Br2Fr2K2O in #139 was studied in HSE06, where its lattice constant a equals 5.361 angstrom, its c equals 18.44 angstrom, its ρ_calc equals 4.387 g cm⁻³, its mean nearest-neighbour distance equals 2.968 angstrom and its mean Br–neighbor distance (9 nearest neighbors) equals 3.730 angstrom.